First-principles data

Compound; Space group; System; experimental value; Functional; Remark; Result
rhombohedral CrAuS2; R-3m; -; -; DFT (PBEsol); -; maximum local spin moment 2.671 Bohr magnetons
CuCdHgAs2O8; P1; -; -; DFT-LDA; -; maximum local spin moment 0.000 Bohr magnetons
orthorhombic MnMg4Se2Te3; Imm2; on the lattice of Cd4MnSe2Te3; -; DFT-LDA; -; maximum local spin moment 4.247 Bohr magnetons
tetragonal TiLaMg6; P4/mmm; -; -; DFT (PBEsol); "not the ground state; doubtful: two programs disagree under PBEsol"; maximum local spin moment 0.895 Bohr magnetons
orthorhombic NdSF; Cmme; -; -; PBEsol+U; -; maximum local spin moment 2.911 Bohr magnetons
Na3MnH6; R-3; -3.6% biaxial strain in the (11-20) plane; -; HSEsol; -; "maximum local spin moment 1.705 Bohr magnetons; total energy per atom referenced to zero strain 6.549 meV per atom; average in-plane stress (tensile positive) -2.912 GPa"
Ba2CrTaO6; Fm-3m; -; -; WC; not the ground state; maximum local spin moment 2.578 Bohr magnetons
rhombohedral MoK2Br6; R-3; -; -; HSE12s; -; maximum local spin moment 1.670 Bohr magnetons
rhombohedral RhNiF6; R-3; -1.2% biaxial strain in the (0001) plane; -; r2SCAN meta-GGA; -; "maximum local spin moment 1.807 Bohr magnetons; total energy per atom referenced to zero strain 0.642 meV per atom; average in-plane stress (tensile positive) -0.736 GPa"
rhombohedral potassium hexafluororuthenate(V); R-3; -; -; TASK; -; maximum local spin moment 2.280 Bohr magnetons
trigonal Gd2CN2O2; P-3m1; -; -; PBEsol+SOC; -; "maximum local spin moment 6.738 Bohr magnetons; highest atom-resolved orbital moment mL in absolute value 0.015 Bohr magnetons"
monoclinic WMoSc2Mg2O8; C2/m; at 10 GPa; -; r2SCAN+D3(BJ)-ATM; not the ground state; maximum local spin moment 1.442 Bohr magnetons
rhombohedral ZrMn2CdO6; R3; -; -; LAK; -; maximum local spin moment 4.420 Bohr magnetons
triclinic FeInF6; P-1; -; -; PBEsol+U; -; maximum local spin moment 4.422 Bohr magnetons
FeTaO4; I-4m2; -2.4% biaxial strain in the (001) plane; unstrained FeTaO4 (P42/mnm): ordered moment 2.96 μB (for Fe, 77 K); r2SCAN+rVV10; doubtful: the result may have an error that comes from the set-up or the analysis; maximum local spin moment 3.912 Bohr magnetons
trigonal ReNbSeTe3; P3m1; -; -; optB88-vdW; doubtful: a missing or small moment may come from starting with too little spin, or none; maximum local spin moment 0.161 Bohr magnetons